Computed values

| compound | case | method | lowest Wiberg bond order from Ce to the ligand's carboxyl O | highest Wiberg bond order from Ce to the ligand's carboxyl O | Wiberg bond order from Ce to the ligand's alcohol OH | lowest Wiberg bond order from Ce to water | highest Wiberg bond order from Ce to water |
|---|---|---|---|---|---|---|---|
| [Ce(C6H6O7)(H2O)6]+ (solvent: water) | capped square antiprismatic, doublet, ligand bound by 1 alcohol OH and 2 carboxyl O, protonated at carboxyl O and coordinated alcohol O; ligand, in any protonation state: citrate | ωB97M-V/SMD//B3LYP-D4 with no outer waters | 0.43 | 0.46 | 0.26 | 0.25 | 0.28 |